DFT results

[DFT (r2SCAN)] Zr3TiZn2 (P4/mmm): logarithmic volume derivative of the magnetic moment = 0.83, incompressibility K = 105 GPa
[DFT (r2SCAN)] Co-Ir compound CoIr (C2/m, No. 12): logarithmic volume derivative of the magnetic moment = 1.25, incompressibility K = 262 GPa
[DFT (r2SCAN)] Sr-Ca-Mg compound SrCa2Mg2 (P21/m, No. 11): logarithmic volume derivative of the magnetic moment = 0.09, incompressibility K = 21.4 GPa
[DFT (r2SCAN)] Sc-Fe-Ru compound Sc2Fe3Ru (R-3m, No. 166): logarithmic volume derivative of the magnetic moment = 1.06, incompressibility K = 131 GPa
[r2SCAN+rVV10] C12H12Eu2O16 (P-1, No. 2): logarithmic volume derivative of the magnetic moment = 0.09, incompressibility K = 25.1 GPa
[r2SCAN+rVV10] Ta3WSe8 (Cm): logarithmic volume derivative of the magnetic moment = 0.68, incompressibility K = 37.8 GPa
[DFT (r2SCAN)] GdHg (Pm-3m): logarithmic volume derivative of the magnetic moment = -0.01, incompressibility K = 68.0 GPa
[DFT (r2SCAN)] Tm2Fe2Si2C (C2/m) (remark: 4f moments left out): logarithmic volume derivative of the magnetic moment = 5.22, incompressibility K = 110 GPa
[r2SCAN+U] silver nickel palladium oxide (AgNiPdO4) (Imma, No. 74): logarithmic volume derivative of the magnetic moment = 1.50, incompressibility K = 146 GPa
[DFT (r2SCAN)] Ce-Cu-Sn compound CeCu2Sn2 (P4/nmm, No. 129): logarithmic volume derivative of the magnetic moment = 0.53, incompressibility K = 81.9 GPa
[DFT (r2SCAN)] Mn-Fe-Pd compound MnFe2Pd9 (P4/mmm, No. 123): logarithmic volume derivative of the magnetic moment = 0.09, incompressibility K = 179 GPa
[DFT (r2SCAN)] Mn3Ge2 (R-3m): logarithmic volume derivative of the magnetic moment = 1.31, incompressibility K = 71.8 GPa
[DFT (r2SCAN)] Ba-La-In compound Ba4LaIn5 (P4/mmm, No. 123): logarithmic volume derivative of the magnetic moment = 4.83, incompressibility K = 27.4 GPa
[DFT (r2SCAN)] YFe3 (P63/mmc): logarithmic volume derivative of the magnetic moment = 0.75, incompressibility K = 106 GPa
[DFT (r2SCAN)] Ti-Fe compound Ti2Fe (Cmcm, No. 63): logarithmic volume derivative of the magnetic moment = 6.12, incompressibility K = 116 GPa
[DFT (r2SCAN)] Ta-Mn-Ni-Pt compound TaMnNiPt (Pmmm, No. 47): logarithmic volume derivative of the magnetic moment = 1.52, incompressibility K = 211 GPa